crystal	space group	case	functional	remark	energy of substitution [eV]
chalcopyrite CuAlS<sub>2</sub>	-	substitutional Mo impurity at the Al site (Mo<sub>Al</sub>), 1 in 8	DFT-PBEsol	-	3.30
Ir2Si	Pnma	Fe substituting for Si, 1 in 8	DFT-PBEsol	-	1.84
Na2 P1 Se3	Cmce	substitutional S impurity at the P site (S<sub>P</sub>), 1 in 4	SevenNet-0 (machine-learned potential)	-	1.35
wolframite-type ScNbO4	P2/c	La substituting for Sc, 1 in 4	DFT-PBEsol	-	0.51
Pd5 Sc1 Te1	P4/mmm	substitutional S impurity at the Te site (S<sub>Te</sub>), 1 in 4	DFT-PBEsol	-	0.27
Ca1 Ge1 Ni1	P4/nmm	substitutional Ga impurity at the Ge site (Ga<sub>Ge</sub>), 1 in 8	DFT-HSE06	-	0.29
Al3 Ca4 Si1	Pmm2	substitutional Ga impurity at the Si site (Ga<sub>Si</sub>), 1 in 4	r²SCAN+SOC	doubtful: it includes the strain energy of another functional's geometry	0.17
Nb4WMo3	P4/mmm	Mn substituting for Mo (site 1 of 2), 1 in 12	r²SCAN+rVV10	-	0.54
CdHg2S2Se	Cmc21	Te substituting for S, 1 in 12	DFT (LDA)	doubtful: it includes the strain energy of another functional's geometry	0.53
L12 MnNi<sub>3</sub>	Pm-3m	substitutional W impurity at the Ni site (W<sub>Ni</sub>), 1 in 24	DFT-PBEsol	-	0.33
Se5 Sn5 Te1	P-1	substitutional As impurity at the Se site (As<sub>Se</sub>) (site 1 of 3), 1 in 15	PET-MAD-S 1.6 (machine-learned potential)	-	1.13
lithium niobite (LiNbO<sub>2</sub>)	-	substitutional Cu impurity at the Nb site (Cu<sub>Nb</sub>), 1 in 8	PET-OMat-S (machine-learned potential)	-	4.12
Pd1 Ta1	P4/nmm	substitutional Pb impurity at the Ta site (Pb<sub>Ta</sub>), 1 in 16	PET-OMat-S (machine-learned potential)	-	1.55
WC-type ZrTe	-	substitutional Ti impurity at the Zr site (Ti<sub>Zr</sub>), 1 in 18	PET-OMAD-S (machine-learned potential)	-	0.62
TaGe2	P3212	Bi substituting for Ge, 1 in 18	BLYP	doubtful: it includes the strain energy of another functional's geometry	2.01
Li2 O6 Pd1 Te1	R3	substitutional Sb impurity at the Te site (Sb<sub>Te</sub>), 1 in 4	DFT-HSE06	doubtful: it includes the strain energy of another functional's geometry	1.20